| Formula | Case | Method | Remark | Quadrupole coupling C_Q of ¹⁷O [MHz] | Field-gradient asymmetry η |
|---|---|---|---|---|---|
| non-crystalline InGaZnO4 | O atom (bonded to 3 Ga at 1.86 to 1.88 Å), quenched structure 5, no defects | r2SCAN meta-GGA | such values missed their lab check; a learned potential made the glass | 5.68 | 0.44 |